Computed values

AlN (P63mc), recoiling Al atom, wurtzite structure, bonded to 4 N, 192-atom cell at 0 K, kicked along [-0.51 0.89 -0.38 -1], 42° from pointing at a bonded neighbour, on a line that passes 0.5 Å from the N atom 4.3 Å ahead, one trajectory after a recoil of 51.4 eV by r2SCAN molecular dynamics → primary knock-on atom (PKA) kinetic energy Ek at a simulation time of 35.64 fs 4.90 eV, primary knock-on atom (PKA) kinetic energy Ek at a simulation time of 54.31 fs 1.02 eV, primary knock-on atom (PKA) kinetic energy Ek at a simulation time of 81.29 fs 0.22 eV, primary knock-on atom (PKA) kinetic energy Ek at a simulation time of 120.12 fs 0.64 eV, primary knock-on atom (PKA) kinetic energy Ek at a simulation time of 181.94 fs 0.85 eV, primary knock-on atom (PKA) kinetic energy Ek at a simulation time of 271.56 fs 0.05 eV
MgO (Fm-3m), Mg primary knock-on atom (PKA), bonded to 6 O, 184-atom cell at 0 K, kicked about 3° off [211], 37° from pointing at a bonded neighbour, on a line that passes 1.1 Å from the O atom 3.5 Å ahead, one trajectory after a recoil of 56.3 eV by r2SCAN molecular dynamics → primary knock-on atom (PKA) kinetic energy Ek at a simulation time of 3.19 fs 53.08 eV, primary knock-on atom (PKA) kinetic energy Ek at a simulation time of 4.81 fs 48.53 eV, primary knock-on atom (PKA) kinetic energy Ek at a simulation time of 7.05 fs 41.82 eV, primary knock-on atom (PKA) kinetic energy Ek at a simulation time of 10.08 fs 36.33 eV, primary knock-on atom (PKA) kinetic energy Ek at a simulation time of 15.51 fs 10.47 eV, primary knock-on atom (PKA) kinetic energy Ek at a simulation time of 22.87 fs 3.83 eV
ordered Si0.5Ge0.5 (F-43m), Si primary knock-on atom (PKA), bonded to 4 Ge, 144-atom cell at 0 K, kicked along [-1 -0.72 0.65], 11° from pointing at a bonded neighbour, on a line that passes 0.5 Å from the Ge atom 2.4 Å ahead, one trajectory after a recoil of 20.6 eV by r2SCAN molecular dynamics → primary knock-on atom (PKA) kinetic energy Ek at a simulation time of 413.69 fs 0.75 eV, primary knock-on atom (PKA) kinetic energy Ek at a simulation time of 621.56 fs 0.05 eV
SiC (F-43m), recoiling C atom, bonded to 4 Si, 184-atom cell at 0 K, kicked about 3° off [111], 68° from pointing at a bonded neighbour, on a line that passes 1.6 Å from the Si atom 3.2 Å ahead, one trajectory after a recoil of 20.6 eV by r2SCAN molecular dynamics → primary knock-on atom (PKA) kinetic energy Ek at a simulation time of 24.14 fs 3.44 eV, primary knock-on atom (PKA) kinetic energy Ek at a simulation time of 36.26 fs 2.44 eV, primary knock-on atom (PKA) kinetic energy Ek at a simulation time of 53.8 fs 0.66 eV, primary knock-on atom (PKA) kinetic energy Ek at a simulation time of 81.77 fs 0.54 eV, primary knock-on atom (PKA) kinetic energy Ek at a simulation time of 120.54 fs 0.25 eV, primary knock-on atom (PKA) kinetic energy Ek at a simulation time of 182 fs 0.46 eV
Al2O3, recoiling Al atom, corundum structure, bonded to 6 O, 190-atom cell at 0 K, kicked about 3° off the line of one of its bonds, away from that neighbour, 14° from pointing at a bonded neighbour, 61° from the c axis, on a line that passes 0.5 Å from the O atom 1.9 Å ahead, one trajectory after a recoil of 29.7 eV by r2SCAN molecular dynamics → primary knock-on atom (PKA) kinetic energy Ek at a simulation time of 3.92 fs 25.29 eV, primary knock-on atom (PKA) kinetic energy Ek at a simulation time of 4.76 fs 22.40 eV, primary knock-on atom (PKA) kinetic energy Ek at a simulation time of 7.77 fs 8.82 eV, primary knock-on atom (PKA) kinetic energy Ek at a simulation time of 10.79 fs 4.42 eV, primary knock-on atom (PKA) kinetic energy Ek at a simulation time of 16.36 fs 3.16 eV, primary knock-on atom (PKA) kinetic energy Ek at a simulation time of 25.21 fs 1.37 eV
Si3N4, N primary knock-on atom (PKA), β-Si3N4 structure, on a threefold axis, bonded to 3 Si, 182-atom cell at 0 K, kicked along [-0.81 1 -0.19 -0.42], 18° from pointing at a bonded neighbour, on a line that passes 0.6 Å from the Si atom 1.6 Å ahead, one trajectory after a recoil of 32.6 eV by r2SCAN molecular dynamics → primary knock-on atom (PKA) kinetic energy Ek at a simulation time of 26.92 fs 3.61 eV, primary knock-on atom (PKA) kinetic energy Ek at a simulation time of 38.41 fs 1.11 eV, primary knock-on atom (PKA) kinetic energy Ek at a simulation time of 57.92 fs 1.06 eV, primary knock-on atom (PKA) kinetic energy Ek at a simulation time of 87.71 fs 0.82 eV, primary knock-on atom (PKA) kinetic energy Ek at a simulation time of 130.21 fs 0.17 eV, primary knock-on atom (PKA) kinetic energy Ek at a simulation time of 197.01 fs 0.06 eV
GaAs (F-43m), As primary knock-on atom (PKA), bonded to 4 Ga, 144-atom cell at 0 K, kicked about 3° off [110], 33° from pointing at a bonded neighbour, on a line that passes 0.2 Å from the As atom 4.0 Å ahead, one trajectory after a recoil of 27.1 eV by r2SCAN molecular dynamics → primary knock-on atom (PKA) kinetic energy Ek at a simulation time of 61.53 fs 5.83 eV, primary knock-on atom (PKA) kinetic energy Ek at a simulation time of 90.04 fs 3.87 eV, primary knock-on atom (PKA) kinetic energy Ek at a simulation time of 133.11 fs 1.16 eV, primary knock-on atom (PKA) kinetic energy Ek at a simulation time of 200.15 fs 0.24 eV, primary knock-on atom (PKA) kinetic energy Ek at a simulation time of 305.67 fs 0.14 eV, primary knock-on atom (PKA) kinetic energy Ek at a simulation time of 455.54 fs 0.46 eV
Si (Fd-3m), Si primary knock-on atom (PKA), bonded to 4 Si, 144-atom cell at 0 K, kicked along [0.72 1 0.27], 24° from pointing at a bonded neighbour, on a line that passes 1.0 Å from the Si atom 2.1 Å ahead, one trajectory after a recoil of 20.6 eV by r2SCAN molecular dynamics → primary knock-on atom (PKA) kinetic energy Ek at a simulation time of 3.82 fs 18.82 eV, primary knock-on atom (PKA) kinetic energy Ek at a simulation time of 4.81 fs 17.65 eV, primary knock-on atom (PKA) kinetic energy Ek at a simulation time of 8.03 fs 12.09 eV, primary knock-on atom (PKA) kinetic energy Ek at a simulation time of 12.13 fs 7.14 eV, primary knock-on atom (PKA) kinetic energy Ek at a simulation time of 16.86 fs 6.56 eV, primary knock-on atom (PKA) kinetic energy Ek at a simulation time of 24.34 fs 5.45 eV